Calculated properties

formula & symmetry & system & theory & remark & result \\
\hline
molybdenum & Im$\bar{3}$m, cubic & free-standing (110) slab, 0.67 nm thick,, slab of 3 atomic layers, ordered N adlayer (7.1 atoms/nm²) on the top surface, 300 K, transport along [1$\bar{1}$$\bar{1}$] & DFT-r2SCAN & not checked against measurements & ballistic conductance per unit width for a Fermi level shift of -0.2 eV 9.07 G₀/nm; ballistic conductance per unit width for a Fermi level shift of -0.1 eV 8.65 G₀/nm; ballistic conductance per unit width for a Fermi level shift of +0.1 eV 8.40 G₀/nm; ballistic conductance per unit width for a Fermi level shift of +0.2 eV 8.66 G₀/nm \\
SrTiO$_3$ (perovskite, 8 f.u. cell, 4 Ca in place of Sr) & - & 1 SQS, SG Pmm2, stress = 0, pseudocubic a ≤ b ≤ c & DFT-PBEsol & the same calculation in PBEsol on the r2SCAN+rVV10 structure missed its lab check & high-frequency dielectric constant along a 6.03; ε$_∞$ along b 6.01; ε^∞_cc 5.45 \\
amorphous InGaZnO4 of low density (5.24 g/cm³) & - & O atom (bonded to 2 In and 1 Ga; 3.45 Å from the defect) at interstitial H (charge -1; as H on metal; nearest metals Zn at 1.8 Å, In at 1.9 Å, Zn at 2.7 Å, Ga at 2.7 Å and In at 2.8 Å) & DFT-r2SCAN & not checked against measurements; a learned potential made the glass; usually not the lowest form at this charge; includes a lasting rearrangement of the glass; without the cell's charged background, about 0.2 eV higher per unit of positive charge; with the core hole its sign may differ & initial-state O 1s core-level shift (CLS) from the mean O binding energy in the defect-free film 0.04 eV; initial-state O 1s core-level shift (CLS) from the same atom's binding energy in the pristine structure 0.01 eV \\
polar orthorhombic (Pca21) ZrO2 with B on 6.25% of the cation sites and compensating vacancies on 1.56% of the O sites & - & stress-free, one quasi-random Zr30B2O63 cell, single domain, axis 1 the long one and 3 along the polarization as counted from fluorite & DFT-r2SCAN & not checked against measurements & elastic stiffness C$_{44}$ 70 GPa; elastic stiffness C$_{55}$ 71 GPa; elastic stiffness C$_{66}$ 103 GPa \\
amorphous 1:1:2 indium-gallium-zinc oxide & - & O atom (of a hydroxyl; neighbours Zn at 2.03 Å (which has 4 O), Zn at 2.11 Å (5 O), In at 2.18 Å (6 O); H at 0.983 Å; 0.98 Å from the defect) at interstitial H (charge +1; as a hydroxyl; nearest metals In at 2.5 Å, Zn at 2.5 Å, Zn at 2.5 Å, Ga at 2.9 Å and In at 3.2 Å) & LAK on r2SCAN geometries & such values missed their lab check; a learned potential made the glass & oxygen-17 quadrupolar coupling C_Q -5.78 MHz; η$_Q$ 0.30 \\
two-atom system of uncharged Sr and W in free space & - & lowest-energy spin-unrestricted solution found & scalar-relativistic ωB97M-V & unlike r2SCAN's & number of unpaired electrons (n$_α$ − n$_β$) at r = 1.5 Å 2; number of unpaired electrons (n$_α$ − n$_β$) at r = 1.6 Å 2; number of unpaired electrons (n$_α$ − n$_β$) at r = 1.8 Å 2; number of unpaired electrons (n$_α$ − n$_β$) at r = 2 Å 2; number of unpaired electrons (n$_α$ − n$_β$) at r = 2.4 Å 6 \\
hydroxylated α-cristobalite SiO$_2$(101) with 4.9 single silanols per nm² & - & reaction O-SiMe2(NMe2)* + H → O-SiMe(NMe2)* + CH4 (ligand's removal by a hydrogen atom; following O-H* + SiMe2(NMe2)2 → O-SiMe2(NMe2)* + HNMe2; the grafted Si is bonded to one O of the surface), lateral cell area of 1.63 nm² & transition-state theory on HSE06-D3(BJ)//r2SCAN+rVV10 & not checked against measurements & lg(r/s⁻¹) per free surface site, gas → TS, 1 Torr, 100 °C -11.7; lg(r/s⁻¹) per free surface site, gas → TS, 1 Torr, 200 °C -8.1; lg(r/s⁻¹) per free surface site, gas → TS, 1 Torr, 300 °C -5.8; lg(r/s⁻¹) per free surface site, gas → TS, 1 Torr, 400 °C -4.1 \\
wz-AlN:Zn,Hf with 8.33% Zn and 8.33% Hf as percentages of all cation sites & - & 0 GPa, Al$_{40}$Zn$_4$Hf$_4$N$_{48}$ quasirandom supercell, single configuration & DFT-PBEsol & - & piezoelectrically stiffened longitudinal sound velocity along the c axis 8.72 km/s \\
interstitial O at the coincidence interface of C54 TiSi2(001) with Ru(0001) & - & one solute atom per 0.79 nm², matched at 1:3 surface cells, rotated by 29.9°, Ru strained by 2% and 1.4%, with a the shortest axis and c the longest & DFT-r2SCAN & not checked against measurements; an idealized interface, with no sites tried inside the Ru; the conductor would break within itself first & free-surface segregation energy from an interstitial site in bulk TiSi2 (negative if bound) (solute on the Ru fracture surface) -2.07 eV \\
AlN(10-10), with one NH2 on each top Al and one H on each top N & - & surface N atom (bonded to 3 Al, and to Al of the adsorbate; 1.7 Å below the adsorbate-free surface's top heavy atom) beside the adsorbed product of the step N-H* + AlMe2(OiPr) → N-AlMe(OiPr)* + CH4, coverage 1.08 per nm² & r2SCAN ΔSCF on r2SCAN+rVV10 geometries & its lab check passed, but had no case like this; the product may have lower forms & E$_B$(N 1s) (adsorbate-free surface E$_{vac}$ = 0, calibrated to one experimental line) 400.97 eV; N 1s binding energy shift relative to the substrate peak 0.10 eV; initial-state part of BE(N 1s) − BE(substrate N 1s) 0.01 eV; N 1s core-level shift from the substrate line (final-state part only) 0.09 eV \\
clean Ru(0001) & - & ordered monolayer of the phosphonic acid C11H26NO3P (R-PO(OH)2 → RPO3H* + ½ H2, R = 11-aminoundecyl), packing density 3.17 molecules/nm², 1 per supercell & rev-vdW-DF2 & this kind of calculation missed its lab check & adlayer thickness from the outermost atom of the uncoated surface to that of the adsorbates, disregarding hydrogen 12.0 Å \\
BCl$_3$ adsorbed on hydroxylated monoclinic HfO$_2$($\bar{1}$11) with 2.3 × 10¹⁴ terminal and 2.3 × 10¹⁴ bridging OH per cm² & - & associative (non-dissociative) adsorption at 0.76 nm⁻² & RPBE-D3//r2SCAN+rVV10 & not checked against measurements; a bond of the surface opens & E$_{ad}$ (negative values indicate attraction to the surface) -1.85 eV \\